DFT results

We ran r²SCAN-D4/SMD//B3LYP-D4 on the aqueous cleavage of the Si-C bond of SiF3-CH2NH2 (a cluster model of a low-k film, as made or after a plasma) by water (associative pathway in pure water, 3 extra explicit H2O) (remark: this method missed its lab check; the change with temperature is unreliable) and found that its decadic logarithm of the Eyring–Polanyi rate per bond in s⁻¹ at 80 °C in neat water is -5.6 and its decadic logarithm of the Eyring–Polanyi rate per bond in s⁻¹ at 160 °C in neat water is -2.3.
We ran LC-ωPBE-D3(BJ)/SMD//B3LYP-D4 on HF2⁻-mediated Si–Si scission of Si(OH)3-Si(SiH3)2GeH3 (a cluster representing SiGe) in aqueous medium (1 M etchant, 3 more waters treated explicitly, associative channel) (remark: this method missed its lab check; the change with temperature is unreliable) and found that its base-10 logarithm of the per-bond Eyring rate in s⁻¹ at 80 °C and an etchant concentration of 1 mol L⁻¹ is 3.9.
We ran r²SCAN-D4/SMD//B3LYP-D4 on the Si-Si bond of SiH2-Si on an edge of an H-terminated ten-atom silicon cluster (a (100) surface model), oxidized by H2O2 in the presence of HF in water (1 mol dm⁻³ preassociated etchant, 3 further water molecules treated explicitly, oxidation in one elementary step) (remark: this method missed its lab check; the change with temperature is unreliable) and found that its log10 of the Eyring rate constant per bond (s⁻¹) at 80 °C and 1 M preassociated etchant is -1.0.
We ran PBE0-D3(BJ)/SMD//B3LYP-D4 on the aqueous oxidation of the Si-Si bond of SiF-Si at a corner of a ten-atom cage cut from silicon and capped with H, as on a (111) face (a cluster model of silicon) by H2O2 with NH3 (3 further explicit waters, etchant at 1 mol/L, its parts already together, multistep oxidation) (remark: this method missed its lab check; the change with temperature is unreliable) and found that its log10 of the Eyring rate constant per bond (s⁻¹) at 80 °C and 1 M preassociated etchant is 5.6.
We ran LC-ωPBE-D3(BJ)/SMD//B3LYP-D4 on Si-O bond breaking by aqueous HF/H3PO4 etchant in the Si(OSiH3)(CH3)2-OSiH3 cluster model of low-k carbon-doped oxide (explicit solvation by 3 extra waters, 1 molar etchant in preassociated form, associative channel) (remark: this method missed its lab check; the change with temperature is unreliable) and found that its log10 of the Eyring rate constant per bond (s⁻¹) at 80 °C and 1 M preassociated etchant is -1.2 and its log10 of the Eyring rate constant per bond (s⁻¹) at 160 °C and 1 M preassociated etchant is -0.5.
When the aqueous-phase reaction Si(CH2NH2)(OH)2-OSiH3 + H3PO4 breaking the Si-O bond (cluster model of a low-k film or silane monolayer) (1 M etchant, 3 more waters treated explicitly, associative channel) is calculated with LC-ωPBE-D3(BJ)/SMD//B3LYP-D4 (remark: this method missed its lab check; the change with temperature is unreliable), the base-10 logarithm of the per-bond Eyring rate in s⁻¹ at 80 °C and an etchant concentration of 1 mol L⁻¹ is 6.3 and the base-10 logarithm of the per-bond Eyring rate in s⁻¹ at 160 °C and an etchant concentration of 1 mol L⁻¹ is 7.4.
We ran PBE0-D3(BJ)/SMD//B3LYP-D4 on the Si–Si cleavage step in silicon wet etching by aqueous HF with H3O⁺ (cluster model SiH2F-SiH3) (explicit solvation by 3 extra waters, 1 molar etchant in preassociated form, associative channel) (remark: this method missed its lab check; the change with temperature is unreliable) and found that its log10 of the Eyring rate constant per bond (s⁻¹) at 80 °C and 1 M preassociated etchant is -6.3.
We ran r²SCAN-D4/SMD//B3LYP-D4 on H3O⁺-mediated Si–O bond hydrolysis in Si(OH)3–OSiH3 (SiO2 cluster model) in aqueous solution (1 M etchant, 4 more waters treated explicitly, associative channel) (remark: this method missed its lab check; the change with temperature is unreliable; probably too high, as the hydronium must stay beside the bond) and found that its base-10 logarithm of the per-bond Eyring rate in s⁻¹ at 80 °C and an etchant concentration of 1 mol L⁻¹ is -0.2 and its base-10 logarithm of the per-bond Eyring rate in s⁻¹ at 160 °C and an etchant concentration of 1 mol L⁻¹ is 0.3.
We ran r²SCAN-D4/SMD//B3LYP-D4 on the aqueous Ge–H oxidation reaction between CH3C(O)OOH and the Ge(GeH3)F2-H cluster model of Ge (microsolvated by 3 additional H2O, c(etchant) = 1 mol/L, oxidation in multiple steps) (remark: this method missed its lab check; the change with temperature is unreliable; ωB97M-V's barriers for Ge and SiGe are far above those from measured etch rates) and found that its base-10 logarithm of the per-bond Eyring rate in s⁻¹ at 80 °C and an etchant concentration of 1 mol L⁻¹ is 1.2.
When the oxidation of the Si–Si bond in the silicon cluster model SiH(SiH3)F-SiH3 by ClO⁻ in aqueous solution (microsolvated by 3 additional H2O, c(etchant) = 1 mol/L, oxidation in multiple steps) is calculated with PBE0-D3(BJ)/SMD//B3LYP-D4 (remark: this method missed its lab check; the change with temperature is unreliable; only the oxidant's O transfer was searched, and its Cl transfer may be much faster), the base-10 logarithm of the per-bond Eyring rate in s⁻¹ at 80 °C and an etchant concentration of 1 mol L⁻¹ is 5.7.
We ran LC-ωPBE-D3(BJ)/SMD//B3LYP-D4 on the H3O⁺-assisted aqueous reaction of H3PO4 with the low-k SiOCH model cluster Si(CH3)2(OH)-OSiH3 that breaks the Si–O bond (extra explicit H2O: 3, etchant: 1 mol/L, preassociated, pathway: direct, no adduct) (remark: this method missed its lab check; the change with temperature is unreliable) and found that its log10 of the Eyring rate constant per bond (s⁻¹) at 80 °C and 1 M preassociated etchant is -1.5 and its log10 of the Eyring rate constant per bond (s⁻¹) at 160 °C and 1 M preassociated etchant is -0.8.
We ran PBE0-D3(BJ)/SMD//B3LYP-D4 on scission of the silicon–oxygen bond of Si(OH)3-OB(OH)2, a cluster model of borosilicate glass, by OH⁻ accompanied by N(CH3)4⁺ in water (explicit solvation by 3 extra waters, 1 molar etchant in preassociated form, associative channel) (remark: this method missed its lab check; the change with temperature is unreliable) and found that its log10 of the Eyring rate constant per bond (s⁻¹) at 80 °C and 1 M preassociated etchant is 3.8.
When the breaking of the Hf-O bond in a cluster model of HfO2, Hf(OH)F2-OHf(OH)3, on reaction with HF in the aqueous phase (microsolvated by 3 extra waters, 1 mol/L etchant, metal binds the entering ligand first) is calculated with PBE0-D3(BJ)/SMD//B3LYP-D4 (remark: this method missed its lab check; the change with temperature is unreliable; the metal has fewer neighbors than in many solids, so may react far more easily than its film; the metal may hold too few waters; ωB97M-V's barriers on metals are below measured ones; forms with a further bridge, which can be much lower, were left out), the base-10 logarithm of the per-bond Eyring rate in s⁻¹ at 80 °C and an etchant concentration of 1 mol L⁻¹ is 4.3.